Simulation summary

1. AuNi6Al in P4/mmm: EAM (force field) (remark: without LO-TO splitting) highest phonon wavenumber at q = 0 (without LO–TO splitting) 315 cm⁻¹
2. Ti3P2S3 in P-62m: PET-OMat-S (machine-learned potential) (remark: without LO-TO splitting) highest phonon wavenumber at q = 0 (without LO–TO splitting) 406 cm⁻¹